Simulation summary

amorphous SiO2 with 4.1 OH per nm², etch step (*O)2SiF(OH) + H2O(g) → (*O)SiF(OH)2 + *OH (H2O breaking the Si-O back bond), at a site where one Si atom starts bonded to F at 1.59, O at 1.59, O at 1.61, O at 1.63 Å, 1.45 nm² cell
functional: ωB97M-V//r2SCAN+rVV10
remark: not checked against measurements; one patch of a glass that a learned potential made; one site of one small amorphous model; the reference surface relaxed to a lower form; the surface is metastable, as it has a lower form
ΔE_ads before reaction (negative if bound): -0.77 eV
ΔE_rxn (separated reactants → product): -0.14 eV
E_rxn at the lowest-energy site found, separated reactants → product: -0.47 eV

H-terminated Si(111) with one H per top-layer Si atom, etch step (*Si)SiH2F + HCl(g) → *SiH + SiH2ClF(g) (HCl breaking the last Si-Si back bond), 1.15 nm² cell
functional: RPBE//r2SCAN+rVV10
remark: not checked against measurements
ΔE_ads before reaction (negative if bound): 0.01 eV
energy of reaction between the separated reactants and the separated products: -0.93 eV
reaction energy with products still adsorbed, relative to the separated reactants: -0.82 eV
E_des(product): -0.12 eV

chlorine-passivated Si₀.₅Ge₀.₅(100)-2×1 surface with a single Cl bonded to every dimer atom, etch step (*GeCl)(*Si)2SiCl + HCl(g) → (*Si)2SiCl2 + *GeHCl (HCl breaking the Si-Ge dimer bond), at the Si that starts bonded to Cl at 2.05, Si at 2.34, Si at 2.36 and Ge at 2.47 Å, whose 2.47 Å bond breaks, 1.22 nm² cell
functional: rev-vdW-DF2//r2SCAN+rVV10
remark: not checked against measurements; one random arrangement of the alloy
ΔE_ads prior to reaction (< 0 when bound): -0.16 eV
ΔE (separated reactants → product): -0.08 eV